Simulation summary

Within optB88-vdW, Nb (space group Fddd) (+1.5% biaxial strain in the (010) plane) (remark: without LO-TO splitting) is found to have a highest phonon wavenumber at q = 0 (without LO–TO splitting) of 213 cm^-1.